Within Stillinger-Weber (force field), Cd2Zn4SeS5 [P1, #1] (ε_[001] = +2%, uniaxial) is found to have an energy relative to the unstrained structure of 2.401 meV atom⁻¹ and an applied uniaxial stress (σ > 0 for tension) of 1.802 GPa.
Within rVV10, CdCl2-type MgCl2 ([1-100]–[11-20] shear strain: +5.4%) is found to have an energy relative to the unstrained structure of 5.358 meV atom⁻¹ and a τ_shear of 1.423 GPa.
HgBeZn2S2Se2 [P2] (+1.5% shear strain between [001] and [010]) was studied in PET-MAD-S 1.6 (machine-learned potential), where its energy relative to the unstrained structure equals 0.469 meV atom⁻¹ and its τ_shear equals 0.510 GPa.
Sr3Ca3GeO8 [C2/m, #12] (biaxially strained by +1.5% in the (001) plane) was studied in rigid-ion Morse (force field), where its energy relative to the unstrained structure equals 4.374 meV atom⁻¹ and its direction-averaged in-plane stress σip (positive for tension) equals 2.911 GPa.
Within DFT-LDA, CdZn2Te3 [Cc, #9] (biaxially strained by -0.75% in the (001) plane) is found to have an energy relative to the unstrained structure of 0.985 meV atom⁻¹ and a direction-averaged in-plane stress σip (positive for tension) of -0.725 GPa.
Within r²SCAN+SOC, Y2PdAg [P4/mmm] (-2% biaxial strain in the (110) plane) is found to have an energy relative to the unstrained structure of 6.921 meV atom⁻¹ and a direction-averaged in-plane stress σip (positive for tension) of -2.578 GPa.
Zn2STe [R3m] (+5.4% shear strain between [0001] and [1-100]) was studied in Stillinger-Weber (force field), where its energy relative to the unstrained structure equals 5.801 meV atom⁻¹ and its τ_shear equals 1.419 GPa.
CoPt4Ni [P4/mmm, #123] (ε_[100] = +2.25%, uniaxial) was studied in EAM (force field), where its energy relative to the unstrained structure equals 3.726 meV atom⁻¹ and its applied uniaxial stress (σ > 0 for tension) equals 3.801 GPa.
Within DFT (PBEsol), PbCd3Se3Te [Pmm2, #25] (biaxially strained by +3% in the (010) plane) is found to have an energy relative to the unstrained structure of 9.002 meV atom⁻¹ and a direction-averaged in-plane stress σip (positive for tension) of 1.542 GPa.
Within r2SCAN meta-GGA, CsLaTe2 [R3m] (-1.2% uniaxial strain along [11-20]) is found to have an energy relative to the unstrained structure of 0.674 meV atom⁻¹ and an applied uniaxial stress (σ > 0 for tension) of -0.412 GPa.
LN-type ZnTiO3 (ε_[0001] = -1.5%, uniaxial) was studied in DFT (PBEsol), where its energy relative to the unstrained structure equals 1.431 meV atom⁻¹ and its applied uniaxial stress (σ > 0 for tension) equals -2.994 GPa.
Within PET-OMAD-S (machine-learned potential), WC-type RuB (biaxially strained by +3.6% in the (11-20) plane) is found to have an energy relative to the unstrained structure of 47.78 meV atom⁻¹ and a direction-averaged in-plane stress σip (positive for tension) of 20.83 GPa.
ordered Sn0.125Ge0.75Si0.125 [I-4, #82] (biaxially strained by +1% in the (001) plane) was studied in GFN1-xTB (tight binding), where its energy relative to the unstrained structure equals 1.520 meV atom⁻¹ and its direction-averaged in-plane stress σip (positive for tension) equals 0.982 GPa.
Within r²SCAN+rVV10, ordered Cd0.2Zn0.8Te [P3m1, #156] (biaxially strained by +2% in the (0001) plane) is found to have an energy relative to the unstrained structure of 7.013 meV atom⁻¹ and a direction-averaged in-plane stress σip (positive for tension) of 1.856 GPa.
Within optB88-vdW, CdSiN2 [I-42d, #122] (biaxially strained by +1.2% in the (001) plane) is found to have an energy relative to the unstrained structure of 2.214 meV atom⁻¹ and a direction-averaged in-plane stress σip (positive for tension) of 2.389 GPa.
Within DFT-LDA, PbSnSeS [Pmm2, #25] (biaxially strained by +3% in the (100) plane) is found to have an energy relative to the unstrained structure of 13.15 meV atom⁻¹ and a direction-averaged in-plane stress σip (positive for tension) of 2.656 GPa.